crystal & symmetry & functional & average Bader charge of Nb [e] & average Bader charge of Pd [e] & average Bader charge of Zn [e] \\
\hline
NbPd$_{6}$Zn & P4/mmm & DFT (r2SCAN) & 1.57 & -0.35 & 0.52 \\